Within vdW-DF2, HgAg2SiSe3Te (Cm) (remark: doubtful: it includes the strain energy of another functional's geometry) is found to have a ΔEf of -0.12 eV atom⁻¹.

Within OFR2, InSn2 (I4/mmm) is found to have a near-Fermi-level density of states (DOS, window half-width ≈ 0.2 eV) of 0.519 states/eV per atom.